DFT results

[RPBE ΔSCF on r2SCAN+rVV10 geometries] bare Co(0001), surface Co atom (bonded to 9 Co, and to Hf of the adsorbate; 0.2 Å below the adsorbate-free surface's top heavy atom) beside intact adsorbed HfI4, coverage 1.19 per nm² (remark: its lab check passed, but had no case like this; its calibration, in a metal, may not carry over; about the mean of a spin-split line): Co 2p3/2 BE (vs. E_F, one-point calibration to experiment) = 778.36 eV